First-principles data

According to r2SCAN, orthorhombic PrVO3 (remark: 4f moments left out) has a μ₀M (noncollinearity allowed) of 0.00 T and a m_net per magnetic atom (spins free to rotate) of 0.00 Bohr magnetons.